Calculated properties

ZnS (space group P42/mnm), (001) surface, 3.8 Å film; r²SCAN; conduction band minimum below the vacuum level: 3.0 eV; vs measured: ZnS (zincblende, F-43m): electron affinity 3.9 eV
Bi3SbSeSTe4, sheet; r2SCAN+rVV10 (remark: doubtful); conduction band minimum below the vacuum level: 4.3 eV